First-principles data

[r2SCAN+D3(BJ)] Mg2PCl (R3m) (remark: doubtful): hole mass (harmonic mean over directions) = 0.466 m_e